DFT results

Calculations on indium on the silicon site (In_Si) in tristrontium silicate in P4/ncc (1 out of 4) with r²SCAN yield an a of 6.986 Å, a lattice constant c of 11.10 Å, a mean distance between the dopant and its 4 nearest neighbours of 2.011 Å and a ΔV_atom/V_atom of 3.720 %. Calculations on PdRhAs in P-62m with r²SCAN yield an a of 6.446 Å, a lattice constant c of 3.717 Å, a density of 10.59 g cm⁻³, a mean distance to the closest neighbouring atom of 2.469 Å and a shortest interatomic distance d_min of 2.405 Å. With HSE06, we obtain for a neutral barium self-interstitial (Ba_i) in AuSr6Ba2 in Fm-3m (36 atoms per supercell) a N(E) within ~0.4 eV of EF of 0.986 states/eV per atom. With r²SCAN+D3(BJ)-ATM, we obtain for a neutral molybdenum monovacancy (V_Mo) in a sheet of MoNbSe4 (36-atom simulation cell, with respect to the elemental phases) a formation enthalpy of 4.70 eV. With HSE06, we obtain for the (11-20) surface of La2NiCuO6 in R-3 (8.2 Å film) (remark: doubtful) a work function φ of 5.75 eV. Calculations on the (100) surface of Ga4AlSb5 in I-4 (4.8 Å film) with HISS (remark: doubtful: it includes the strain energy of another functional's geometry) yield a surface energy γ of 0.96 J/m2. Calculations on TlHBr2 in I4/mcm with r²SCAN yield an effective mass of electrons of 0.31 m₀. With r²SCAN+D3(BJ), we obtain for a 2D sheet of Sn2ZrS2Se4 in C2/m (2 monolayers) a CBM depth below vacuum of 5.64 eV.